PBE0-D3(BJ) run on gas-phase reaction BiCl2(SH) → BiCl2 + SH finished: initial-state Bi-S bond length for the ligand that is lost = 2.497 Å, overall Wiberg-Mayer bond order between the leaving ligand and the rest of the complex = 0.98, relaxed bond stiffness (inverse compliance) of the bond being cleaved = 172 N/m, Σq_Bader over the atoms of the leaving ligand, reactant state = -0.35 e, D_e to unrelaxed fragments = 253 kJ mol⁻¹